transition-state theory with Eckart tunneling on r²SCAN-D4//ωB97X-D3(BJ) gives the gas-phase insertion WH2Cp2 + SiCl2 → WH(SiHCl2)Cp2 (remark: the same calculation in ωB97M-V missed its lab check on rates; may be far slower at low pressure) a base-10 logarithm of the limiting high-pressure rate constant k_∞ in cm³ molecule⁻¹ s⁻¹ at 100 °C of -17.3, a base-10 logarithm of the limiting high-pressure rate constant k_∞ in cm³ molecule⁻¹ s⁻¹ at 200 °C of -16.9, a base-10 logarithm of the limiting high-pressure rate constant k_∞ in cm³ molecule⁻¹ s⁻¹ at 300 °C of -16.6 and a base-10 logarithm of the limiting high-pressure rate constant k_∞ in cm³ molecule⁻¹ s⁻¹ at 400 °C of -16.3.
transition-state theory with Eckart tunneling on r²SCAN-D4//ωB97X-D3(BJ) gives oxygen atom transfer between Ni(CO)₃ and N₂O to give NiO(CO)₃ and N₂ in the gas phase (remark: the same calculation in ωB97M-V missed its lab check on rates; needs a change of spin, so may be far slower; a far lower saddle may exist; a path in another spin may be far faster) a log10 k (k in cm³ molecule⁻¹ s⁻¹, 100 °C, triplet path, high-pressure limit) of -44.5, a log10 k (k in cm³ molecule⁻¹ s⁻¹, 200 °C, triplet path, high-pressure limit) of -37.6, a log10 k (k in cm³ molecule⁻¹ s⁻¹, 300 °C, triplet path, high-pressure limit) of -33.2 and a log10 k (k in cm³ molecule⁻¹ s⁻¹, 400 °C, triplet path, high-pressure limit) of -30.0.
transition-state theory with Eckart tunneling on PW6B95-D3(BJ)//ωB97X-D3(BJ) gives the gas-phase ligand exchange InF3 + Si2H6 → InHF2 + SiH3SiH2F (remark: not checked against measurements; overstated, as the saddle lies below the reactants) a base-10 logarithm of the limiting high-pressure rate constant k_∞ in cm³ molecule⁻¹ s⁻¹ at 100 °C of -12.0, a base-10 logarithm of the limiting high-pressure rate constant k_∞ in cm³ molecule⁻¹ s⁻¹ at 200 °C of -12.4, a base-10 logarithm of the limiting high-pressure rate constant k_∞ in cm³ molecule⁻¹ s⁻¹ at 300 °C of -12.7 and a base-10 logarithm of the limiting high-pressure rate constant k_∞ in cm³ molecule⁻¹ s⁻¹ at 400 °C of -12.8.
transition-state theory with Eckart tunneling on ωB97M-V//ωB97X-D3(BJ) gives the protonolysis reaction SiH₂Cl₂(g) + N₂H₄(g) → SiH₂ClNHNH₂(g) + HCl(g) (remark: this method missed its lab check on rates) a base-10 logarithm of the limiting high-pressure rate constant k_∞ in cm³ molecule⁻¹ s⁻¹ at 100 °C of -18.3, a base-10 logarithm of the limiting high-pressure rate constant k_∞ in cm³ molecule⁻¹ s⁻¹ at 200 °C of -17.4, a base-10 logarithm of the limiting high-pressure rate constant k_∞ in cm³ molecule⁻¹ s⁻¹ at 300 °C of -16.8 and a base-10 logarithm of the limiting high-pressure rate constant k_∞ in cm³ molecule⁻¹ s⁻¹ at 400 °C of -16.3.
transition-state theory with Eckart tunneling on PW6B95-D3(BJ)//ωB97X-D3(BJ) gives the gas-phase ligand exchange Ti(CH3)Cl3 + BH3 → TiHCl3 + BH2CH3 (remark: not checked against measurements; part of the path wasn't followed, so the barrier may be higher; overstated, as the saddle lies below the reactants; the pair may be trapped as a complex) a base-10 logarithm of the limiting high-pressure rate constant k_∞ in cm³ molecule⁻¹ s⁻¹ at 100 °C of -13.1, a base-10 logarithm of the limiting high-pressure rate constant k_∞ in cm³ molecule⁻¹ s⁻¹ at 200 °C of -13.0, a base-10 logarithm of the limiting high-pressure rate constant k_∞ in cm³ molecule⁻¹ s⁻¹ at 300 °C of -12.9 and a base-10 logarithm of the limiting high-pressure rate constant k_∞ in cm³ molecule⁻¹ s⁻¹ at 400 °C of -12.8.
transition-state theory with Eckart tunneling on PBE0-D3(BJ)//ωB97X-D3(BJ) predicts that the gas-phase oxidative addition Ir(hfac)(CO)2 + H2 → IrH2(hfac)(CO)2 (hfac: hexafluoroacetylacetonate) (remark: the same calculation in ωB97M-V missed its lab check on rates; may be far slower at low pressure) has a base-10 logarithm of the limiting high-pressure rate constant k_∞ in cm³ molecule⁻¹ s⁻¹ at 100 °C of -24.2, a base-10 logarithm of the limiting high-pressure rate constant k_∞ in cm³ molecule⁻¹ s⁻¹ at 200 °C of -21.5, a base-10 logarithm of the limiting high-pressure rate constant k_∞ in cm³ molecule⁻¹ s⁻¹ at 300 °C of -19.8 and a base-10 logarithm of the limiting high-pressure rate constant k_∞ in cm³ molecule⁻¹ s⁻¹ at 400 °C of -18.5.
transition-state theory with Eckart tunneling on PBE0-D3(BJ)//ωB97X-D3(BJ) gives the gas-phase reaction HfCl4 + HOSiH2OSiH2OH → Hf(OSiH2OSiH2OH)Cl3 + HCl (path: direct proton transfer from the second OH; second reactant: a molecular model of a pair of neighbouring silanols; surface modeled: silica) (remark: not checked against measurements; overstated, as the saddle lies below the reactants) a base-10 logarithm of the limiting high-pressure rate constant k_∞ in cm³ molecule⁻¹ s⁻¹ at 100 °C of -9.6, a base-10 logarithm of the limiting high-pressure rate constant k_∞ in cm³ molecule⁻¹ s⁻¹ at 200 °C of -10.1, a base-10 logarithm of the limiting high-pressure rate constant k_∞ in cm³ molecule⁻¹ s⁻¹ at 300 °C of -11.0 and a base-10 logarithm of the limiting high-pressure rate constant k_∞ in cm³ molecule⁻¹ s⁻¹ at 400 °C of -11.7.
transition-state theory with Eckart tunneling on PW6B95-D3(BJ)//ωB97X-D3(BJ) gives the gas-phase oxidative addition Ir(Me-amd)(CO)2 + NH3 → IrH(Me-amd)(NH2)(CO)2 (Me-amd: N,N'-dimethylacetamidinate) (remark: the same calculation in ωB97M-V missed its lab check on rates; may be far slower at low pressure) a base-10 logarithm of the limiting high-pressure rate constant k_∞ in cm³ molecule⁻¹ s⁻¹ at 100 °C of -35.6, a base-10 logarithm of the limiting high-pressure rate constant k_∞ in cm³ molecule⁻¹ s⁻¹ at 200 °C of -31.0, a base-10 logarithm of the limiting high-pressure rate constant k_∞ in cm³ molecule⁻¹ s⁻¹ at 300 °C of -28.0 and a base-10 logarithm of the limiting high-pressure rate constant k_∞ in cm³ molecule⁻¹ s⁻¹ at 400 °C of -25.8.
transition-state theory with Eckart tunneling on PW6B95-D3(BJ)//ωB97X-D3(BJ) gives the gas-phase reaction HF + SiCl(OSiH3)3 → HCl + SiF(OSiH3)3 (second reactant: a molecular model of a chloride; surface modeled: silica) (remark: not checked against measurements) a base-10 logarithm of the limiting high-pressure rate constant k_∞ in cm³ molecule⁻¹ s⁻¹ at 100 °C of -29.8, a base-10 logarithm of the limiting high-pressure rate constant k_∞ in cm³ molecule⁻¹ s⁻¹ at 200 °C of -26.5, a base-10 logarithm of the limiting high-pressure rate constant k_∞ in cm³ molecule⁻¹ s⁻¹ at 300 °C of -24.3 and a base-10 logarithm of the limiting high-pressure rate constant k_∞ in cm³ molecule⁻¹ s⁻¹ at 400 °C of -22.7.
transition-state theory with Eckart tunneling on PBE0-D3(BJ)//ωB97X-D3(BJ) predicts that the gas-phase reaction Hf(CH3O)(MeCp)2(CH3) + cyclo[NHSiH2NHSiH2] → Hf(cyclo[NSiH2NHSiH2])(MeCp)2(CH3) + CH3OH (second reactant: a molecular model of a silazane ring of two Si; surface modeled: silicon nitride) (remark: not checked against measurements; a structure keeps a stray imaginary mode; part of the path wasn't followed, so the barrier may be higher) has a base-10 logarithm of the limiting high-pressure rate constant k_∞ in cm³ molecule⁻¹ s⁻¹ at 100 °C of -22.6, a base-10 logarithm of the limiting high-pressure rate constant k_∞ in cm³ molecule⁻¹ s⁻¹ at 200 °C of -21.4, a base-10 logarithm of the limiting high-pressure rate constant k_∞ in cm³ molecule⁻¹ s⁻¹ at 300 °C of -20.6 and a base-10 logarithm of the limiting high-pressure rate constant k_∞ in cm³ molecule⁻¹ s⁻¹ at 400 °C of -19.9.
transition-state theory with Eckart tunneling on ωB97M-V//ωB97X-D3(BJ) gives the vapor-phase oxidative addition (OA) step Pt(CH₃)₂(CO)₂ + H₂ → PtH₂(CH₃)₂(CO)₂ (remark: this method missed its lab check on rates; may be far slower at low pressure) a base-10 logarithm of the limiting high-pressure rate constant k_∞ in cm³ molecule⁻¹ s⁻¹ at 100 °C of -27.9, a base-10 logarithm of the limiting high-pressure rate constant k_∞ in cm³ molecule⁻¹ s⁻¹ at 200 °C of -24.6, a base-10 logarithm of the limiting high-pressure rate constant k_∞ in cm³ molecule⁻¹ s⁻¹ at 300 °C of -22.4 and a base-10 logarithm of the limiting high-pressure rate constant k_∞ in cm³ molecule⁻¹ s⁻¹ at 400 °C of -20.9.
transition-state theory with Eckart tunneling on CCSD(T)//ωB97X-D3(BJ) gives the gas-phase conversion of SiH₃N(CH₃)₂ to Si₂H₆ via silylation by SiH₄ with release of HN(CH₃)₂ (remark: not checked against measurements) a base-10 logarithm of the limiting high-pressure rate constant k_∞ in cm³ molecule⁻¹ s⁻¹ at 100 °C of -38.0, a base-10 logarithm of the limiting high-pressure rate constant k_∞ in cm³ molecule⁻¹ s⁻¹ at 200 °C of -32.7, a base-10 logarithm of the limiting high-pressure rate constant k_∞ in cm³ molecule⁻¹ s⁻¹ at 300 °C of -29.1 and a base-10 logarithm of the limiting high-pressure rate constant k_∞ in cm³ molecule⁻¹ s⁻¹ at 400 °C of -26.6.
transition-state theory with Eckart tunneling on PW6B95-D3(BJ)//ωB97X-D3(BJ) predicts that the addition reaction MoO₂I₂ + SiH₄ → MoO(SiH₃)(OH)I₂ in the gas phase (remark: not checked against measurements; may be far slower at low pressure) has a base-10 logarithm of the limiting high-pressure rate constant k_∞ in cm³ molecule⁻¹ s⁻¹ at 100 °C of -36.1, a base-10 logarithm of the limiting high-pressure rate constant k_∞ in cm³ molecule⁻¹ s⁻¹ at 200 °C of -31.4, a base-10 logarithm of the limiting high-pressure rate constant k_∞ in cm³ molecule⁻¹ s⁻¹ at 300 °C of -28.2 and a base-10 logarithm of the limiting high-pressure rate constant k_∞ in cm³ molecule⁻¹ s⁻¹ at 400 °C of -25.9.
transition-state theory with Eckart tunneling on r²SCAN-D4//ωB97X-D3(BJ) predicts that the bimolecular gas-phase insertion step SiCl₂ + MoO₂I₂ → MoO₂(SiCl₂I)I (remark: the same calculation in ωB97M-V missed its lab check on rates; a lower saddle may exist; overstated, as the saddle lies below the reactants; may be far slower at low pressure) has a base-10 logarithm of the limiting high-pressure rate constant k_∞ in cm³ molecule⁻¹ s⁻¹ at 100 °C of -9.6, a base-10 logarithm of the limiting high-pressure rate constant k_∞ in cm³ molecule⁻¹ s⁻¹ at 200 °C of -9.6, a base-10 logarithm of the limiting high-pressure rate constant k_∞ in cm³ molecule⁻¹ s⁻¹ at 300 °C of -9.5 and a base-10 logarithm of the limiting high-pressure rate constant k_∞ in cm³ molecule⁻¹ s⁻¹ at 400 °C of -9.8.
transition-state theory with Eckart tunneling on CCSD(T)//ωB97X-D3(BJ) (ωB97X-V for some structures) gives the gas-phase reaction MoOF4 + cyclo[CH2SiH2CH2SiH2] → MoO(CH2SiH2CH2SiH2F)F3 (second reactant: a molecular model of a carbosilane ring of two Si; surface modeled: a low-k organosilicate) (remark: not checked against measurements; its basis overbinds saddles with such heavy atoms, so the barrier is probably too low) a base-10 logarithm of the limiting high-pressure rate constant k_∞ in cm³ molecule⁻¹ s⁻¹ at 100 °C of -25.9, a base-10 logarithm of the limiting high-pressure rate constant k_∞ in cm³ molecule⁻¹ s⁻¹ at 200 °C of -23.5, a base-10 logarithm of the limiting high-pressure rate constant k_∞ in cm³ molecule⁻¹ s⁻¹ at 300 °C of -21.9 and a base-10 logarithm of the limiting high-pressure rate constant k_∞ in cm³ molecule⁻¹ s⁻¹ at 400 °C of -20.7.
transition-state theory with Eckart tunneling on PW6B95-D3(BJ)//ωB97X-D3(BJ) gives the gas-phase reaction Ru(C2H5)Cp(CO)2 + cyclo[CH2SiH2CH2SiH2] → Ru(CH2SiH2CH2SiH2CH2CH3)Cp(CO)2 (second reactant: a molecular model of a carbosilane ring of two Si; surface modeled: a low-k organosilicate) (remark: not checked against measurements; part of the path wasn't followed, so the barrier may be higher) a base-10 logarithm of the limiting high-pressure rate constant k_∞ in cm³ molecule⁻¹ s⁻¹ at 100 °C of -46.3, a base-10 logarithm of the limiting high-pressure rate constant k_∞ in cm³ molecule⁻¹ s⁻¹ at 200 °C of -39.8, a base-10 logarithm of the limiting high-pressure rate constant k_∞ in cm³ molecule⁻¹ s⁻¹ at 300 °C of -35.6 and a base-10 logarithm of the limiting high-pressure rate constant k_∞ in cm³ molecule⁻¹ s⁻¹ at 400 °C of -32.6.
transition-state theory with Eckart tunneling on PW6B95-D3(BJ)//ωB97X-D3(BJ) gives the gas-phase reaction SiCl(CH3)3 + SiH(OSiH3)3 → SiH(CH3)3 + SiCl(OSiH3)3 (second reactant: a molecular model of a hydride; surface modeled: silica) (remark: not checked against measurements) a base-10 logarithm of the limiting high-pressure rate constant k_∞ in cm³ molecule⁻¹ s⁻¹ at 100 °C of -38.4, a base-10 logarithm of the limiting high-pressure rate constant k_∞ in cm³ molecule⁻¹ s⁻¹ at 200 °C of -33.7, a base-10 logarithm of the limiting high-pressure rate constant k_∞ in cm³ molecule⁻¹ s⁻¹ at 300 °C of -30.5 and a base-10 logarithm of the limiting high-pressure rate constant k_∞ in cm³ molecule⁻¹ s⁻¹ at 400 °C of -28.3.
transition-state theory with Eckart tunneling on PBE0-D3(BJ)//ωB97X-D3(BJ) gives the gas-phase ligand exchange IrF6 + SiCl4 → IrClF5 + SiCl3F (remark: not checked against measurements; strong spin-orbit coupling is left out) a base-10 logarithm of the limiting high-pressure rate constant k_∞ in cm³ molecule⁻¹ s⁻¹ at 100 °C of -27.7, a base-10 logarithm of the limiting high-pressure rate constant k_∞ in cm³ molecule⁻¹ s⁻¹ at 200 °C of -24.7, a base-10 logarithm of the limiting high-pressure rate constant k_∞ in cm³ molecule⁻¹ s⁻¹ at 300 °C of -22.7 and a base-10 logarithm of the limiting high-pressure rate constant k_∞ in cm³ molecule⁻¹ s⁻¹ at 400 °C of -21.3.
transition-state theory with Eckart tunneling on PBE0-D3(BJ)//ωB97X-D3(BJ) gives the gas-phase conversion of Si(OCH₃)₄ to CH₃OSi(OCH₃)(SiH₃)OCH₃ via silylation by SiH₄ with release of CH₃OH (remark: not checked against measurements) a base-10 logarithm of the limiting high-pressure rate constant k_∞ in cm³ molecule⁻¹ s⁻¹ at 100 °C of -46.8, a base-10 logarithm of the limiting high-pressure rate constant k_∞ in cm³ molecule⁻¹ s⁻¹ at 200 °C of -39.6, a base-10 logarithm of the limiting high-pressure rate constant k_∞ in cm³ molecule⁻¹ s⁻¹ at 300 °C of -34.9 and a base-10 logarithm of the limiting high-pressure rate constant k_∞ in cm³ molecule⁻¹ s⁻¹ at 400 °C of -31.5.
transition-state theory with Eckart tunneling on r²SCAN-D4//ωB97X-D3(BJ) predicts that the gas-phase protolysis PtCl2(CO)2 + CH3OH → Pt(CH3O)Cl(CO)2 + HCl (remark: the same calculation in ωB97M-V missed its lab check on rates; one step's saddle wasn't found in DFT) has a base-10 logarithm of the limiting high-pressure rate constant k_∞ in cm³ molecule⁻¹ s⁻¹ at 100 °C of -28.5, a base-10 logarithm of the limiting high-pressure rate constant k_∞ in cm³ molecule⁻¹ s⁻¹ at 200 °C of -25.5, a base-10 logarithm of the limiting high-pressure rate constant k_∞ in cm³ molecule⁻¹ s⁻¹ at 300 °C of -23.5 and a base-10 logarithm of the limiting high-pressure rate constant k_∞ in cm³ molecule⁻¹ s⁻¹ at 400 °C of -22.1.
transition-state theory with Eckart tunneling on PW6B95-D3(BJ)//ωB97X-D3(BJ) predicts that the gas-phase reaction MoOF4 + Si(OH)(OSiH3)3 → MoO(OSi(OSiH3)3)F3 + HF (second reactant: a molecular model of a lone silanol; surface modeled: silica) (remark: not checked against measurements) has a base-10 logarithm of the limiting high-pressure rate constant k_∞ in cm³ molecule⁻¹ s⁻¹ at 100 °C of -17.5, a base-10 logarithm of the limiting high-pressure rate constant k_∞ in cm³ molecule⁻¹ s⁻¹ at 200 °C of -17.3, a base-10 logarithm of the limiting high-pressure rate constant k_∞ in cm³ molecule⁻¹ s⁻¹ at 300 °C of -17.2 and a base-10 logarithm of the limiting high-pressure rate constant k_∞ in cm³ molecule⁻¹ s⁻¹ at 400 °C of -17.0.
transition-state theory with Eckart tunneling on PW6B95-D3(BJ)//ωB97X-D3(BJ) predicts that the gas-phase silylation ScBr3 + Si2H6 → Sc(SiH3)Br2 + SiH3Br (remark: not checked against measurements) has a base-10 logarithm of the limiting high-pressure rate constant k_∞ in cm³ molecule⁻¹ s⁻¹ at 100 °C of -27.7, a base-10 logarithm of the limiting high-pressure rate constant k_∞ in cm³ molecule⁻¹ s⁻¹ at 200 °C of -24.2, a base-10 logarithm of the limiting high-pressure rate constant k_∞ in cm³ molecule⁻¹ s⁻¹ at 300 °C of -22.3 and a base-10 logarithm of the limiting high-pressure rate constant k_∞ in cm³ molecule⁻¹ s⁻¹ at 400 °C of -21.1.
transition-state theory with Eckart tunneling on PW6B95-D3(BJ)//ωB97X-D3(BJ) gives the gas-phase conversion of WF₆ to W(SiH₃)F₅ via silylation by SiH₄ with release of HF (remark: not checked against measurements) a base-10 logarithm of the limiting high-pressure rate constant k_∞ in cm³ molecule⁻¹ s⁻¹ at 100 °C of -42.2, a base-10 logarithm of the limiting high-pressure rate constant k_∞ in cm³ molecule⁻¹ s⁻¹ at 200 °C of -35.9, a base-10 logarithm of the limiting high-pressure rate constant k_∞ in cm³ molecule⁻¹ s⁻¹ at 300 °C of -31.7 and a base-10 logarithm of the limiting high-pressure rate constant k_∞ in cm³ molecule⁻¹ s⁻¹ at 400 °C of -28.8.
transition-state theory with Eckart tunneling on r²SCAN-D4//ωB97X-D3(BJ) gives the gas-phase ligand exchange Ru(C2H5)Cp(CO)2 + AlCl3 → RuCpCl(CO)2 + Al(C2H5)Cl2 (remark: not checked against measurements) a base-10 logarithm of the limiting high-pressure rate constant k_∞ in cm³ molecule⁻¹ s⁻¹ at 100 °C of -21.6, a base-10 logarithm of the limiting high-pressure rate constant k_∞ in cm³ molecule⁻¹ s⁻¹ at 200 °C of -20.3, a base-10 logarithm of the limiting high-pressure rate constant k_∞ in cm³ molecule⁻¹ s⁻¹ at 300 °C of -19.4 and a base-10 logarithm of the limiting high-pressure rate constant k_∞ in cm³ molecule⁻¹ s⁻¹ at 400 °C of -18.8.